| Crystal | System | Theory | Remark | Total energy difference with respect to the Pca2_1 ferroelectric film [meV per formula unit] |
|---|---|---|---|---|
| tetragonal (P42/nmc) ZrO₂ doped with 6.25 at.% Ti (cation basis) | Zr₃₀Ti₂O₆₄ SQS supercell, one configuration, matched to the polar phase's (001) plane at -2% biaxial strain, own lowest-energy orientation | r²SCAN | the same calculation in r2SCAN+rVV10 missed its lab check | 14.8 |
| polar orthorhombic (Pca21) ZrO2 with Si on 6.25% of the cation sites | clamped to the polar phase's (111) plane at -1% biaxial strain, in its own lowest orientation, one quasi-random Zr30Si2O64 cell | LDA | not checked against measurements | 0.0 |
| ZrO₂ (polar orthorhombic Pca2₁) doped with Sr on 3.12% of the cation sublattice and charge-balanced by vacancies on 1.56% of O sites | Zr₃₁SrO₆₃ SQS supercell, one configuration, matched to the polar phase's (111) plane at +1% biaxial strain, own lowest-energy orientation | HSE06 on r2SCAN+rVV10 geometries | not checked against measurements | 0.0 |
| antipolar orthorhombic (Pbca) HfO₂ doped with 6.25 cat.% Ti | Hf₃₀Ti₂O₆₄ SQS supercell, one configuration, matched to the polar phase's (001) plane at -2% biaxial strain, own lowest-energy orientation | r²SCAN | not checked against measurements | -37.4 |
| antipolar o-Hf₀.₅Zr₀.₅O₂ (Pbca) with 6.25% La cation substitution compensated by 1.56% vacancies on the O sublattice | Hf₁₅Zr₁₅La₂O₆₃ SQS supercell, one configuration, matched to the polar phase's (111) plane at -2% biaxial strain, own lowest-energy orientation | PBEsol | not checked against measurements | -3.8 |
| antipolar o-Hf₀.₅Zr₀.₅O₂ (Pbca) with 6.25% Ga cation substitution compensated by 1.56% vacancies on the O sublattice | Hf₁₅Zr₁₅Ga₂O₆₃ SQS supercell, one configuration, matched to the polar phase's (001) plane at +1% biaxial strain, own lowest-energy orientation | r²SCAN | not checked against measurements | 2.2 |
| non-polar Pbcn phase of Hf₀.₅Zr₀.₅O₂ with 6.25% of the cations replaced by Ti | Hf₁₅Zr₁₅Ti₂O₆₄ SQS supercell, one configuration, matched to the polar phase's (001) plane at 0% biaxial strain, own lowest-energy orientation | r²SCAN | not checked against measurements | 46.8 |
| P42/nmc tetragonal Hf₀.₅Zr₀.₅O₂, Mg on 3.12% of cation sites, compensating O vacancies on 1.56% of O sites | Zr₁₆Hf₁₅MgO₆₃ SQS supercell, one configuration, matched to the polar phase's (001) plane at 0% biaxial strain, own lowest-energy orientation | HSE06 on r2SCAN+rVV10 geometries | the same calculation in r2SCAN+rVV10 missed its lab check | 44.0 |
| P42/nmc tetragonal ZrO₂, Mg on 3.12% of cation sites, compensating O vacancies on 1.56% of O sites | Zr₃₁MgO₆₃ SQS supercell, one configuration, matched to the polar phase's (001) plane at -1% biaxial strain, own lowest-energy orientation | r²SCAN | the same calculation in r2SCAN+rVV10 missed its lab check | 20.3 |
| ferroelectric orthorhombic (Pca2_1) HfO₂ with 1.56% uncompensated oxygen vacancies (per O site) | Hf₃₂O₆₃ supercell in its lowest-energy orientation, clamped to the 0% biaxially strained (111) plane of the polar phase | r2SCAN+rVV10 | not checked against measurements | 0.0 |
| monoclinic P21/c HfO₂ doped with 6.25% Si on the cation sites | Hf₃₀Si₂O₆₄ SQS supercell, one configuration, matched to the polar phase's (111) plane at -2% biaxial strain, own lowest-energy orientation | r2SCAN+rVV10 | not checked against measurements; the monoclinic phase is strongly distorted | -32.1 |
| HfO₂ (polar orthorhombic Pca2₁) doped with Ba on 3.12% of the cation sublattice and charge-balanced by vacancies on 1.56% of O sites | Hf₃₁BaO₆₃ SQS supercell, one configuration, matched to the polar phase's (111) plane at +2% biaxial strain, own lowest-energy orientation | r²SCAN | not checked against measurements | 0.0 |
| ZrO₂ with the tetragonal P42/nmc structure | in-plane lattice fixed to the polar phase's (111) plane at +1% biaxial strain, most stable orientation of this phase | r2SCAN+rVV10 | this method missed its lab check | 26.2 |
| antipolar o-HfO₂ (Pbca) with 3.12% Mg cation substitution compensated by 1.56% vacancies on the O sublattice | Hf₃₁MgO₆₃ SQS supercell, one configuration, matched to the polar phase's (111) plane at 0% biaxial strain, own lowest-energy orientation | HSE06 on r2SCAN+rVV10 geometries | not checked against measurements | -10.5 |
| polar orthorhombic (Pca21) HfO2 | clamped to the polar phase's (011) plane at -2% biaxial strain, in its own lowest orientation | r²SCAN | not checked against measurements | 0.0 |
| tetragonal (P42/nmc) HfO₂ doped with 6.25 at.% Ce (cation basis) | Hf₃₀Ce₂O₆₄ SQS supercell, one configuration, matched to the polar phase's (111) plane at +3% biaxial strain, own lowest-energy orientation | PBEsol | the same calculation in r2SCAN+rVV10 missed its lab check; the tetragonal cell is distorted, and is tetragonal only on average | 2.0 |
| antipolar orthorhombic (Pbca) HfO2 with Ca on 3.12% of the cation sites and compensating vacancies on 1.56% of the O sites | clamped to the polar phase's (001) plane at +1% biaxial strain, in its own lowest orientation, one quasi-random Hf31CaO63 cell | r²SCAN | not checked against measurements | -18.0 |
| tetragonal (P42/nmc) ZrO₂ doped with 6.25 at.% Ce (cation basis) | Zr₃₀Ce₂O₆₄ SQS supercell, one configuration, matched to the polar phase's (111) plane at +3% biaxial strain, own lowest-energy orientation | HSE06 on r2SCAN+rVV10 geometries | the same calculation in r2SCAN+rVV10 missed its lab check; the tetragonal cell is distorted, and is tetragonal only on average | -1.0 |
| polar orthorhombic (Pca21) Hf₀.₅Zr₀.₅O₂ | Hf₁₆Zr₁₆O₆₄ SQS supercell, one configuration, matched to the polar phase's (111) plane at -1% biaxial strain, own lowest-energy orientation | r2SCAN+rVV10 | not checked against measurements | 0.0 |
| polar orthorhombic (Pca21) Hf0.5Zr0.5O2 with Y on 6.25% of the cation sites and compensating vacancies on 1.56% of the O sites | clamped to the polar phase's (111) plane at 0% biaxial strain, in its own lowest orientation, one quasi-random Hf15Zr15Y2O63 cell | HSE06 on r2SCAN+rVV10 geometries | not checked against measurements | 0.0 |
| polar orthorhombic (Pca21) ZrO2 with Ba on 3.12% of the cation sites and compensating vacancies on 1.56% of the O sites | clamped to the polar phase's (111) plane at +3% biaxial strain, in its own lowest orientation, one quasi-random Zr31BaO63 cell | LDA | not checked against measurements | 0.0 |
| HfO₂ (polar orthorhombic Pca2₁) doped with Al on 6.25% of the cation sublattice and charge-balanced by vacancies on 1.56% of O sites | Hf₃₀Al₂O₆₃ SQS supercell, one configuration, matched to the polar phase's (001) plane at -1% biaxial strain, own lowest-energy orientation | r2SCAN+rVV10 | not checked against measurements | 0.0 |
| antipolar orthorhombic (Pbca) Hf₀.₅Zr₀.₅O₂ doped with 6.25 cat.% Ge | Hf₁₅Zr₁₅Ge₂O₆₄ SQS supercell, one configuration, matched to the polar phase's (111) plane at -1% biaxial strain, own lowest-energy orientation | r2SCAN+rVV10 | not checked against measurements | 0.1 |
| polar orthorhombic ZrO₂ (space group Pca2_1) with 6.25% of the cations replaced by Y and 6.25% by Nb | Zr₂₈Y₂Nb₂O₆₄ SQS supercell, one configuration, matched to the polar phase's (001) plane at 0% biaxial strain, own lowest-energy orientation | LDA | not checked against measurements | 0.0 |
| antipolar orthorhombic (Pbca) Hf₀.₅Zr₀.₅O₂ doped with 6.25 cat.% Ce | Hf₁₅Zr₁₅Ce₂O₆₄ SQS supercell, one configuration, matched to the polar phase's (111) plane at 0% biaxial strain, own lowest-energy orientation | r2SCAN+rVV10 | not checked against measurements | -12.0 |
| antipolar o-ZrO₂ (Pbca) with 3.12% Ca cation substitution compensated by 1.56% vacancies on the O sublattice | Zr₃₁CaO₆₃ SQS supercell, one configuration, matched to the polar phase's (111) plane at +3% biaxial strain, own lowest-energy orientation | HSE06 on r2SCAN+rVV10 geometries | not checked against measurements | 13.3 |
| Y/Ta co-substituted ZrO₂ (monoclinic, P21/c) with cation fractions of 6.25% and 6.25%, respectively | Zr₂₈Y₂Ta₂O₆₄ SQS supercell, one configuration, matched to the polar phase's (001) plane at -2% biaxial strain, own lowest-energy orientation | r2SCAN+rVV10 | not checked against measurements | -20.1 |
| polar orthorhombic (Pca21) ZrO₂ with Ge on 6.25% of the cation sites | Zr₃₀Ge₂O₆₄ SQS supercell, one configuration, matched to the polar phase's (001) plane at -2% biaxial strain, own lowest-energy orientation | LDA | not checked against measurements | -14.2 |
| P42/nmc tetragonal ZrO₂, Sc on 6.25% of cation sites, compensating O vacancies on 1.56% of O sites | Zr₃₀Sc₂O₆₃ SQS supercell, one configuration, matched to the polar phase's (111) plane at -2% biaxial strain, own lowest-energy orientation | r2SCAN+rVV10 | this method missed its lab check | -13.6 |
| antipolar o-ZrO₂ (Pbca) with 6.25% Y cation substitution compensated by 1.56% vacancies on the O sublattice | Zr₃₀Y₂O₆₃ SQS supercell, one configuration, matched to the polar phase's (001) plane at -3% biaxial strain, own lowest-energy orientation | HSE06 on r2SCAN+rVV10 geometries | not checked against measurements | -68.9 |
| monoclinic HfO₂, space group P21/c, doped with scandium (6.25% of cation sites) and containing 1.56% compensating oxygen vacancies | Hf₃₀Sc₂O₆₃ SQS supercell, one configuration, matched to the polar phase's (001) plane at -3% biaxial strain, own lowest-energy orientation | r2SCAN+rVV10 | not checked against measurements | -35.4 |
| P42/nmc tetragonal Hf₀.₅Zr₀.₅O₂, Al on 6.25% of cation sites, compensating O vacancies on 1.56% of O sites | Hf₁₅Zr₁₅Al₂O₆₃ SQS supercell, one configuration, matched to the polar phase's (001) plane at -1% biaxial strain, own lowest-energy orientation | HSE06 on r2SCAN+rVV10 geometries | the same calculation in r2SCAN+rVV10 missed its lab check | 14.4 |